DFT results

Cl/W(110) at a coverage of 3.5 atoms/nm², recoil ejection of WCl from the surface, WCl kicked as a unit along the outward surface normal, shared ligands included, bound by 10 W-W and 2 Cl-W bonds, W 1.91 Å below the topmost atom, 0.85 nm² supercell, T = 0 K, one 12.74 eV recoil trajectory by r²SCAN molecular dynamics → attractive force drawing WCl back to the surface after 16.14 fs 3.76 eV/Å, attractive force drawing WCl back to the surface after 33.46 fs 3.49 eV/Å, attractive force drawing WCl back to the surface after 52.17 fs 4.51 eV/Å, attractive force drawing WCl back to the surface after 71.94 fs 3.40 eV/Å, attractive force drawing WCl back to the surface after 94.35 fs 3.07 eV/Å, attractive force drawing WCl back to the surface after 124.47 fs 2.41 eV/Å